DFT results

Sc4Ga5Si3 (Cm) was studied in r2SCAN+D3(BJ) (remark: doubtful: the cell and its end members may not have kept one structure), where its energy relative to the composition-weighted average of ScSi2 and ScGa2 in their Cmcm forms equals 39.55 meV/atom.